Simulation summary

At the HSE06 on r²SCAN geometries level, a Ga atom (bonded to 4 O; 3.46 Å from the defect) at an O vacancy holding two H (charge +2; as one H on metal and a hydroxyl; the missing O was bonded to 1 In, 1 Ga and 1 Zn; nearest metals In at 2.0 Å, Ga at 2.0 Å, Zn at 2.5 Å, Zn at 2.9 Å and Ga at 2.9 Å) in amorphous phase of InGaZnO₄ (3 K/ps quench) (remark: such values missed their lab check; a learned potential made the glass) shows a NQCC C_Q for Ga-71 of -18.9 MHz.